HSE06 on r2SCAN geometries predicts that an O atom (bonded to 1 In and 2 Ga; 2.50 Å from the defect) at an O vacancy (charge 0; the missing O was bonded to 1 In and 2 Ga; nearest metals Ga at 1.9 Å, In at 2.2 Å, Ga at 3.0 Å, In at 3.0 Å and Zn at 3.5 Å) in amorphous InGaZnO₄ (a-InGaZnO₄) (remark: such values missed their lab check; a learned potential made the glass; includes a lasting rearrangement of the glass) has a C_Q (e²qQ/h) of ¹⁷O of 5.13 MHz.